DFT results

1. initially clean Ru(0001) with 1.3 F atoms added per nm², recoil ejection of F from the surface, kick along the outward normal to the F atom, which has 3 F-Ru bonds to the surface and is outermost, 0.76 nm² cell at 0 K, one trajectory after a recoil of 4.323 eV: r2SCAN molecular dynamics (remark: the fragment may still share charge with the slab where its flight was stopped) force pulling the F atom back toward the surface at 8.32 fs 2.28 eV/Å, force pulling the F atom back toward the surface at 18.07 fs 2.01 eV/Å, force pulling the F atom back toward the surface at 27.94 fs 1.44 eV/Å, force pulling the F atom back toward the surface at 42.37 fs 0.60 eV/Å, force pulling the F atom back toward the surface at 58.95 fs 0.26 eV/Å
2. fluorinated monoclinic ZrO2(-111), with 18.0 F per nm², recoil ejection of F from the surface, kick along the outward normal to the F atom, which has 2 F-Zr bonds to the surface and lies 0.86 Å below the highest atom, 1.33 nm² cell at 0 K, one trajectory after a recoil of 8.146 eV: r2SCAN molecular dynamics force pulling the F atom back toward the surface at 65.6 fs 0.23 eV/Å
3. clean Ge(100)-p(2×2) buckled-dimer surface after addition of 9.4 F atoms per nm², recoil ejection of F from the surface, kick along the outward normal to the F atom, which has 1 F-Ge bond to the surface and is outermost, 1.28 nm² cell at 0 K, one trajectory after a recoil of 5.41 eV: r2SCAN molecular dynamics force pulling the F atom back toward the surface at 7.73 fs 3.93 eV/Å, force pulling the F atom back toward the surface at 17.74 fs 2.70 eV/Å, force pulling the F atom back toward the surface at 31.65 fs 1.11 eV/Å, force pulling the F atom back toward the surface at 46.77 fs 0.58 eV/Å, force pulling the F atom back toward the surface at 69.65 fs 0.24 eV/Å
4. m-HfO₂(001), bare and reconstructed, then with O replaced by 2 F at 8.5 per nm², recoil ejection of F from the surface, kick along the outward normal to the F atom, which has 3 F-Hf bonds to the surface and lies 2.54 Å below the highest atom, 1.06 nm² cell at 0 K, one trajectory after a recoil of 16.88 eV: r2SCAN molecular dynamics force pulling the F atom back toward the surface at 45.11 fs 1.13 eV/Å, force pulling the F atom back toward the surface at 58.26 fs 0.62 eV/Å, force pulling the F atom back toward the surface at 72.76 fs 0.23 eV/Å, force pulling the F atom back toward the surface at 88.09 fs 0.10 eV/Å
5. fluorinated anatase TiO2(101), with 5.2 terminal F and 5.2 bridging F per nm², recoil ejection of F from the surface, kick along the outward normal to the F atom, which has 1 F-Ti bond to the surface and is outermost, 1.16 nm² cell at 0 K, one trajectory after a recoil of 6.392 eV: r2SCAN molecular dynamics force pulling the F atom back toward the surface at 7.02 fs 4.10 eV/Å, force pulling the F atom back toward the surface at 15.72 fs 3.04 eV/Å, force pulling the F atom back toward the surface at 27.25 fs 1.72 eV/Å, force pulling the F atom back toward the surface at 39.7 fs 0.81 eV/Å, force pulling the F atom back toward the surface at 57.43 fs 0.27 eV/Å